Calculated properties

PBE run on C2 Ca1 Mg1 N4 [C2/m, No. 12], (010)-oriented surface, d_slab = 8.6 Å finished: computed direct band gap = 3.167 eV
PBE run on O4 Sc1 Ta1 [Cmmm, No. 65], (100)-oriented surface, d_slab = 6.7 Å (remark: doubtful: it includes the strain energy of another functional's geometry) finished: γ_surf = 1.32 J/m2
PBE run on Ta2O5 [Cmmm], (110) surface, 7.4 Å film finished: VBM depth below vacuum = 6.69 eV
PBE run on chalcopyrite ZnGeAs2, neutral As on the Ge site, 32-atom supercell, elemental reference states (remark: doubtful: it includes the strain energy of another functional's geometry) finished: E_f = 1.00 eV
PBE run on Ba1 Hf1 O6 Sr1 Zr1 [P2/m, No. 10] finished: density = 6.713 g cm⁻³, avg. NN distance r_NN = 2.232 Å, length of lattice vector a = 5.893 Å, lattice constant b = 4.205 Å, lattice parameter c = 5.895 Å, lattice parameter β (conventional cell) = 90.34 deg
PBEsol run on HgZnS2 [P3m1], Ag substituting for Hg (site 1 of 2), 1 in 8 (remark: doubtful: the moment doesn't fit the electron count, so bands are partly filled on this k-mesh) finished: net spin magnetisation per cell = 0.559 μB, largest on-site spin moment = 0.077 μB
r2SCAN run on Ba2 Cu3 O8 Y1 [P4/mmm, No. 123], Cs atom occupying a Ba lattice site, 1 in every 4 substituted (remark: doubtful: it includes the strain energy of another functional's geometry) finished: substitution energy E_sub = 5.87 eV
HSE03 run on rock-salt ScN, (001)-oriented surface, d_slab = 11.3 Å finished: computed direct band gap = 0.841 eV [experiment: bulk ScN (rock-salt, Fm-3m): smallest direct gap 2.1 eV]
optB88-vdW run on Hf1 Nb3 O8 [Immm, No. 71] finished: density of electronic states g(E) within roughly 0.4 eV on either side of the Fermi level = 0.310 states/eV per atom
PBEsol run on Pb4CdSTe4 [Cm], neutral Te-on-Pb antisite (site 2 of 4), 30-atom cell, from the pure elements finished: E_f = 1.67 eV
PBE run on Hf1 Li7 Na1 O6 [P1, No. 1] finished: average electron effective mass = 0.58 m_0
MACE-MPA-0 (machine-learned potential) run on Al2 N6 Sc3 Y1 [P3m1, No. 156], neutral Y-site vacancy, 48-atom supercell, elemental reference states finished: E_f = 5.42 eV
AM05 run on La1 Li1 P2 Sn1 [Pmmm, No. 47] finished: density of electronic states g(E) within roughly 0.4 eV on either side of the Fermi level = 0.322 states/eV per atom
PBEsol run on Al5 As6 Ga1 [Pmm2, No. 25] finished: length of lattice vector a = 4.019 Å, lattice constant b = 12.06 Å, lattice parameter c = 5.668 Å
PBEsol run on CsCl-type RuGa, neutral Ru-site vacancy, periodic cell with 32 atoms finished: density of electronic states g(E) within roughly 0.4 eV on either side of the Fermi level = 0.761 states/eV per atom
HSE06@PBE run on rock-salt BaTe [Fm-3m, No. 225], (110)-oriented surface, d_slab = 22.6 Å finished: computed direct band gap = 2.023 eV
r²SCAN+rVV10 run on Mo1 Se3 Te1 W1 [P3m1, No. 156], Sb atom occupying a Mo lattice site, 1 in every 4 substituted finished: length of lattice vector a = 3.461 Å, lattice parameter c = 13.18 Å, average bond length at the dopant site (6 nearest neighbors) = 2.687 Å, relative variation of the volume per atom = 4.070 %
rVV10 run on Al4P3As [Amm2], Sn substituting for P (site 2 of 2), 1 in 18 finished: computed largest eigenvalue gap in the neighborhood of the Fermi level = 0.678 eV, computed HOMO-LUMO energy gap ΔE_HL = 0.036 eV
PBEsol run on zinc-blende AlAs [F-43m], (110) surface, 14.2 Å film finished: computed direct band gap = 1.324 eV [experiment: bulk AlAs (zinc blende, F-43m): smallest direct gap 3.03 eV (300 K)]
r²SCAN+rVV10 run on Br1 Cl1 N2 Ti2 [Pmm2, No. 25], nanosheet, 3 layers thick (remark: doubtful) finished: VBM depth below vacuum = 5.73 eV
LDA run on 3R-Nb2CS2, P atom occupying a S lattice site, 1 in every 14 substituted (remark: doubtful: it includes the strain energy of another functional's geometry) finished: substitution energy E_sub = 1.67 eV
PBEsol run on diamond cubic Si [Fd-3m], (111) surface, 9.4 Å film, hydrogen-capped finished: VBM depth below vacuum = 4.79 eV
r2SCAN run on Ge2SbAuTe5 [P3m1], (11-20) surface, 8.6 Å film finished: VBM depth below vacuum = 4.83 eV
SevenNet-l3i5 (machine-learned potential) run on Li2 O1 [R-3m, No. 166], Cd atom occupying a Li lattice site, +1.6% (111) epitaxial strain, dopant fraction 1/16 finished: substitution energy E_sub = 3.50 eV